Computed values

Task: estimate the DFT-PBE result for TiO2 (space group P6222).
Answer: structural energy difference relative to the P3121 form 1.21 meV/atom

Task: estimate the DFT-PBEsol result for Se (space group Pbam) (remark: doubtful: it includes the strain energy of another functional's geometry).
Answer: structural energy difference relative to the P3121 form 93.62 meV/atom

Task: estimate the DFT-PBEsol result for BeF2 (beryllium fluoride) (space group P6_222, No. 180).
Answer: structural energy difference relative to the P3121 form 2.58 meV/atom

Task: estimate the DFT (LDA) result for FePO4 (space group Cmcm) (remark: doubtful: it includes the strain energy of another functional's geometry).
Answer: structural energy difference relative to the P3121 form -92.60 meV/atom

Task: estimate the PBE+D3 result for HgTe (mercury telluride) (space group P6_3/mmc, No. 194) (remark: doubtful: it includes the strain energy of another functional's geometry).
Answer: structural energy difference relative to the P3121 form 165.8 meV/atom

Q: What does DFT-PBEsol give for AlNO4 (space group I-4)?
A: The structural energy difference relative to the P3121 form is -36.06 meV/atom.

Task: estimate the SevenNet-l3i5 (machine-learned potential) result for low-cristobalite AlPO4.
Answer: structural energy difference relative to the P3121 form -6.45 meV/atom

Task: estimate the BKS (force field) result for alpha-cristobalite SiO2.
Answer: structural energy difference relative to the P3121 form 56.81 meV/atom